cubic RbKNaAs in #216 by HSE06 hybrid DFT → computed smallest direct gap 1.21 eV
KMnO2 in Pmn21 by r²SCAN+rVV10 → computed smallest direct gap 2.07 eV